monoclinic Ba2BiTaO6 was studied in DFT-LDA (remark: doubtful: it includes the strain energy of another functional's geometry), where its formation energy equals -2.93 eV per atom.
Al4PAsSb2 in P-4m2 was studied in r2SCAN meta-GGA, where its hole mass (harmonic mean over directions) equals 0.243 m_e.
Within BEEF-vdW, LiReCl6 in C2/m is found to have a net magnetic moment of 0.25 μB per atom.
ScIn2GaN4 in C2/m (+3% biaxial strain in the (010) plane, other dimensions held) was studied in DFT (PBEsol), where its mean in-plane stress, positive in tension equals 11.42 GPa.